Crystal & Symmetry & Case & Functional & Result \\
\hline
Ti$_{3}$InN$_{2}$ & P6$_{3}$/mmc, no. 194 & neutral point defect In$_{\mathrm{Ti}}$ (6-fold site), 48 atoms per supercell, pure elements as reference & r2SCAN & defect formation enthalpy ΔH$_{f}$ 6.6 eV \\
Nb$_{4}$AlB & P4/mcc, no. 124 & (101) surface plane, 5.8 Å thick & r2SCAN+rVV10 & vacuum work function 3.9 eV \\